DFT results

When a (100) film of PdAgF4 (about 11 Å thick ({110} on the underlying tetragonal axes), with Cl for the outermost F) is calculated with r²SCAN, the WF is 6.02 eV. We ran HSEsol on a (001)-oriented surface of Ta2Nb9 [C2/m] (12.4 Å thick) and found that its DOS near EF (about ±0.2 eV) is 1.042 states/eV per atom. When a neutral native oxygen interstitial in ZnO [Pm-3n] (supercell of 24 atoms) is calculated with r²SCAN, the median energy of optical transitions is 8.818 eV. We ran r²SCAN+rVV10 on a neutral manganese antisite on the nickel site (site 2 of 5) in MnFeNi14 [P4/mmm] (32-atom host supercell, chemical potentials taken from the elemental phases) and found that its E_form is -0.91 eV. When CsO3Br [R3m] is calculated with r²SCAN, the cell volume per atom is 20.2 A^3/atom. When TaWMo2 [Immm] is calculated with LDA (remark: doubtful: it includes the strain energy of another functional's geometry), the formation energy is -0.09 eV per atom. We ran evGW0@r²SCAN on Mn substituting for Mg (5-fold site) in Mg3BN3 [P4/mmm] (1 in 24) and found that its calculated largest energy gap near the Fermi level is 1.062 eV and its calculated energy of the lowest unoccupied state relative to the highest occupied state is 1.062 eV. We ran HSE06+D3 on In3GaTe2Se2 [Pm] and found that its length of lattice vector a is 7.133 angstrom, its lattice constant b is 4.108 angstrom, its average distance from each atom to its closest neighbor is 2.647 angstrom and its β angle of the conventional unit cell is 103.7 degrees.